Simulation summary

Calculations on Ga diffusing along the Rh(111)/TiN(111) CSL interface (Ti termination) (matched at 16:13 surface cells, rotated by 13.9°, TiN strained by -0.4% and -0.4%) with r2SCAN (remark: this method missed its lab check; an idealized interface) yield a ΔE_sub of Ga relative to the most stable Ga state there of 0.00 eV.